Q: What does ωB97X-D3(BJ) give for the gas-phase protolysis Pt(MeCp)(CH3)3 + CH3SH → Pt(CH3S)(MeCp)(CH3)2 + CH4?
A: The length of the newly formed Pt–S bond in the first product is 2.29 Å, the first-product Mayer bond order for the newly created Pt–S bond is 0.90, the Hirshfeld charge q(Pt) in the first product is 0.47 e, the r(H–C) for the bond formed in the second product is 1.10 Å and the BO_Mayer(H–C) of the new bond in product 2 is 1.00.